Calculated properties

Compound & Space group & Functional & Result \\
\hline
ordered BaTe₀.₅Se₀.₅ & R-3m & r²SCAN+rVV10 & mean on-site interatomic force constant (IFC) for Ba 63 N/m; mean on-site interatomic force constant (IFC) for Te 61 N/m; mean on-site interatomic force constant (IFC) for Se 53 N/m \\
(H3O)2ZrF6 & C2/c & r²SCAN+rVV10 & mean on-site interatomic force constant (IFC) for Zr 465 N/m; mean on-site interatomic force constant (IFC) for O 697 N/m; mean on-site interatomic force constant (IFC) for H 213 N/m; mean on-site interatomic force constant (IFC) for F 127 N/m \\
CuHg₂BSe₄ & I-4 & r²SCAN & mean on-site interatomic force constant (IFC) for Cu 63 N/m; mean on-site interatomic force constant (IFC) for Hg 62 N/m; mean on-site interatomic force constant (IFC) for B 167 N/m; mean on-site interatomic force constant (IFC) for Se 144 N/m \\
Bi(SO4)F & C2/m & r²SCAN & mean on-site interatomic force constant (IFC) for Bi 184 N/m; mean on-site interatomic force constant (IFC) for S 1198 N/m; mean on-site interatomic force constant (IFC) for O 341 N/m; mean on-site interatomic force constant (IFC) for F 94 N/m \\